Simulation summary

## Si dangling bond (backed by two Si and one O) with added SH near the interface of La-doped HfO2/SiO2 on Si(001), 0.4 Å deep in Si, interface 4, bottom Si(001)/SiO2 interface
hybrid DFT (HSE06) results
remark: one site in one model; the site was built around H, so may be tight; a lower structure may be missing; its depth differs with its charge; not checked against measurements
Eb (positive if bound) relative to an isolated SH radical at fixed charge 0: 3.45 eV
SH binding energy (positive = bound), free-radical reference, Fermi level at the top of the Si valence band: 3.20 eV
SH-radical binding energy, positive if bound, Fermi level at the gap center of Si: 3.45 eV
ΔEb (positive if bound) vs. free •SH, EF = Ec of Si: 3.45 eV

## hydrolysis TS of the Sc-O bond in the Sc2O3 cluster model Sc(OH)F(H2O)-OSc(OH)2(H2O), solvated in water, 3 further explicit waters, in pure water, hydrolysis; at this point: Sc-O breaks
B3LYP-D4/C-PCM results
modulus of the imaginary frequency ωi: 65 cm^-1

## wurtzite GaN, iron on the gallium site complexed with boron on the gallium site, charge +1, spin 3, about C1 symmetry, nucleus: Ga with 4 N at 1.95 to 1.96 Å, 3.23 Å from the atom with the most spin
r2SCAN on HSE06 geometries results
remark: a state with opposed spins is lower; not HSE06's ground state
nuclear quadrupole coupling constant (NQCC) of gallium-69: -2.62 MHz
N↑ − N↓ in the atom's Voronoi cell: 0.011 electrons

## bare Rh(111), intact adsorbed MoCl5, coverage 1.01 per nm²
r2SCAN on r2SCAN+rVV10 geometries results
remark: includes a rearrangement of the slab
post-adsorption work function φ: 5.72 eV

## quartz (SiO2) (space group P3221), fluorine interstitial complexed with hafnium on the silicon site, overall spin moment 0 μB when the defect charge is +1, 1 μB when it is 0, metastable arrangement when it is 0
DD-r2SCAN results
remark: it has rearranged away from the named sites; the same atoms are lower as another defect; a lower electronic state was found; one vibration describes it poorly; from an extrapolated curve; such barriers missed their lab check, and real ones can be far lower
electron capture barrier Eb (classical, CCD, initial charge state q = +1): 0.07 eV

## inward diffusion of H at the Si-terminated (10-11) facet of the hexagonal phase of MoSi2, 1.4 H/nm², most stable site at depth ≤ 2.15 Å → most stable site at 2.15–4.3 Å depth
RPBE on rescaled rev-vdW-DF2 geometries results
remark: not checked against measurements; not the effective barrier, as the route passes a lower minimum that would trap the atom
transition-state energy relative to the initial state, excluding zero-point energy: 0.42 eV

## clean rutile SnO2(110), ordered monolayer of the phosphonic acid C12H27O3P (R-PO(OH)2 → RPO3H* + H*, R = dodecyl, H* on a surface anion), grafting density 3.11 molecules/nm², 2 per simulation cell
optB88-vdW on rev-vdW-DF2 geometries results
remark: not checked against measurements; sensitive to the slab's thickness; a proton has passed between the heads, so the equation gives their average form
ΔE_rxn per molecule (vs uncoated surface + gas, negative if favourable): -4.70 eV

## HfO2/GaAs(110) with Ga_As near the interface, 3.1 Å into the GaAs from interface 1, the upper (110) face of GaAs against HfO2, at a site bonded to 4 Ga, Fermi level at the VBM of GaAs, against α-Ga and grey As
DFT (r2SCAN) results
remark: one site in one model; includes a wider rearrangement of the stack; not converged with the cell's size; not checked against measurements
defect formation energy in charge state +2: 2.45 eV

## (110) facet of CoF2, reaction CoCl* + F* + HCl(g) → CoCl2* + HF(g) at a top Co atom (originally bonded to 5 F), 1.25 nm² supercell
r2SCAN+rVV10 results
remark: not checked against measurements; a structure isn't fully relaxed
ΔE_uptake of the ligand: -0.31 eV

## CoSi2 (space group Fm-3m), Sb on Si's site near Si on Co's site
RPBE + defect scattering theory results
remark: not checked against measurements; probably only metastable against splitting into two defects
residual resistivity per atomic percent in the dilute limit: 9.01 μΩ cm per at.%

## bare Ir(111), C atom (bonded to 3 H and N; one of 4 alike) of intact adsorbed Hf(NEtMe)4, coverage 0.63 per nm²
r2SCAN ΔSCF on r2SCAN+rVV10 geometries results
remark: not checked against measurements
core-level C 1s binding-energy shift (relative to C bonded to 3 H and N in gaseous Hf(NEtMe)4, a mean over 4 such atoms, after adding the adsorbate-free surface's work function): -0.70 eV
initial-state part of the C 1s shift (relative to C bonded to 3 H and N in gaseous Hf(NEtMe)4, a mean over 4 such atoms, after adding the adsorbate-free surface's work function): 1.51 eV
final-state (screening) part of the C 1s shift (relative to C bonded to 3 H and N in gaseous Hf(NEtMe)4, a mean over 4 such atoms, after adding the adsorbate-free surface's work function): -2.21 eV

## rutile GeO2 (P42/mnm) with Ce at 6.25% of the Ge positions and a dopant density of 2.2 × 10²¹ /cm³, periodic array of neutral dopants, at the undoped r2SCAN lattice, site symmetry mmm, no spin-orbit coupling
LAK on r2SCAN geometries results
remark: not checked against measurements; another form is close in energy, and other methods may prefer it
impurity scattering potential for electrons (rms matrix element times cell volume) at q = 0.90 Å⁻¹ and 1.89 eV from the conduction band edge: 6 eV Å³

## wurtzite Zn0.67Mg0.33O alloyed with Ca at 8.33% of the cation sites, fully relaxed, one Zn28Mg16Ca4O48 SQS, uniform switching through the layered hexagonal (P6_3/mmc) structure
r2SCAN+rVV10 results
transition-state cell volume normalized per cation site: 23.31 Å³
c/a ratio at the transition state: 1.329
calculated bandgap (at the transition state): 2.21 eV

## monoclinic HfO2, tantalum on the hafnium site complexed with tin on the hafnium site, charge 0, spin 1/2, about C1 symmetry, nucleus: Sn with 7 O at 2.05 to 2.44 Å, part of the defect and with the most spin
r2SCAN on HSE06 geometries results
remark: this charge is never the stable one; the isotropic part lacks core polarization
Fermi contact term of the ¹¹⁹Sn hyperfine interaction: -24387 MHz
anisotropic ¹¹⁹Sn hyperfine coupling constant b (A∥ = a + 2b): -55.9 MHz

## niobium diffusion in bulk body-centered cubic molybdenum
DFT (r2SCAN) results
remark: this method missed its lab check
Q = E_f + Em (E_f = 0 if no defect must form): 4.44 eV

## unsupported (100) nanosheet comprising 6 cationic layers of c-ZrO2 (Fm-3m), H2O adsorbed on both faces, 2 per 26 Å² on each
r2SCAN on r2SCAN+rVV10 geometries results
remark: not checked against measurements
bulk energy difference ΔE, parent phase minus monoclinic (P21/c) phase: 167.6 meV per cation